Calculated properties

According to rev-vdW-DF2, a HfPdSi(010) slab in P21/m, #11 (3.9-Å-thick slab) has an electron affinity χ of 4.54 eV.
At the mBEEF level, a Cs2TiF4Cl2(010) slab in C2/m, #12 (13.7-Å-thick slab) shows an electron affinity χ of 4.02 eV.